Computed values

ferroelectric orthorhombic HfO2, hydrogen interstitial defect complexed with a lanthanum-on-hafnium substitution, charge -2, C1 symmetry; RPBE at r2SCAN's lattice; bond length H-Hf (the shortest at the defect) 2.016 Å